LDA gives Na₂ZnGe [Cmcm] (+3.6% [010]/[100] shear strain) (remark: doubtful) a DOS within ~0.2 eV of EF of 0.090 states/eV per atom.
PBEsol predicts that a two-dimensional crystal of Ga₂Se₂Te (fixed Sb₂Se₂Te cell) (remark: doubtful) has a DOS within ~0.2 eV of EF of 0.525 states/eV per atom.